Calculated properties

Task: estimate the PBE result for ZnSn3Te4 [No. 221].
Answer: ΔE_f -0.22 eV/atom

Q: What does PET-OMAD-S (machine-learned potential) give for VGe2 [No. 139] (under an applied pressure of 3 GPa) (remark: without LO-TO splitting)?
A: The highest phonon wavenumber at q = 0 (without LO–TO splitting) is 250 1/cm.

Q: What does PBE give for In2AlP3 [No. 156] (-1.6% strain applied along the [0001] axis)?
A: The average volume per atom is 24.2 Å³ per atom.

Q: What does SCC-DFTB (tight binding) give for open-framework Si (Si24) (-3.6% strain applied along the [010] axis)?
A: The electron band mass is 0.40 m_e.
Measurements on unstrained Si (phase not stated) find an electron mass of 0.19 m_e (smallest effective mass).

Task: estimate the PBEsol result for Pb3S2Se [I4/mmm] (+1% biaxial strain in the (001) plane).
Answer: strain perpendicular to the (001) plane -0.195 %

Task: estimate the r2SCAN result for PtAu [No. 187] (+0.5% strain applied along the [0001] axis).
Answer: mean transverse normal strain -0.147 %

Q: What does PBEsol give for ordered SrZr0.5Ti0.5O3 [No. 225] (+2% biaxial strain in (111), no Poisson relaxation)?
A: The electron band mass is 0.59 m_e.

Task: estimate the PBE result for Si6CSn5 [No. 8] (-2.4% strain applied along the [100] axis).
Answer: maximum first-shell Sn–neighbour separation r_max 3.271 Å and mean transverse normal strain 0.696 %

Task: estimate the LDA result for gamma-TiAl (biaxially strained by +2.4% in the (100) plane).
Answer: lowest optical-branch frequency at the BZ center (negative for an imaginary mode) 252.2 1/cm

Task: estimate the PBE+U result for ThMn12-type GdTiFe11 [No. 44].
Answer: maximum atom-resolved spin moment 7.080 μB

Task: estimate the GFN1-xTB (tight binding) result for ordered In0.5Ga0.5P [No. 156].
Answer: average volume per atom 24.1 Å³ per atom

Task: estimate the LDA result for BHfN2Cl [No. 119].
Answer: Voigt–Reuss–Hill shear modulus 33.25 GPa, Hill-averaged Young's modulus 93.24 GPa, C11 191.5 GPa, C12 154.9 GPa and C13 107.3 GPa

Task: estimate the PET-MAD-S 1.6 (machine-learned potential) result for Pb2NI [No. 166].
Answer: average volume per atom 26.2 Å³ per atom

Q: What does PBEsol give for rock-salt AgCl [No. 225]?
A: The Voigt–Reuss–Hill shear modulus is 7.59 GPa, the Hill-averaged Young's modulus is 21.82 GPa, the C11 is 79.70 GPa, the C12 is 46.96 GPa and the C44 is 4.28 GPa.
As measured, it has a shear modulus of 8.1 GPa (rock salt, 300 K, Hill average of single-crystal constants, ultrasonic pulse), a Young's modulus of 20 GPa, a C11 of 58.6 GPa (295 K), a C12 of 36.2 GPa (single crystal, 293 K, ultrasonic) and a C44 of 6.24 GPa (NaCl type, single crystal, 300 K, adiabatic).

Task: estimate the PBEsol result for ordered Ba0.5Ca0.5TiO3 [No. 123] (strained +6.75% in shear between [110] and [001]).
Answer: mean nearest-neighbour distance 2.070 Å, shortest O–neighbor distance in the first coordination shell 1.898 Å and maximum first-shell O–neighbour separation r_max 2.016 Å

Q: What does PET-MAD-S 1.6+D3(BJ) (machine-learned potential) give for Rb2NaYF6 [No. 225] (constrained to the Cs2NaYF6 lattice)?
A: The speed of sound (longitudinal, polycrystalline) is 3.902 km s⁻¹, the aggregate shear-wave velocity V_S is 2.325 km s⁻¹ and the Debye temperature derived from elastic moduli is 292.0 K.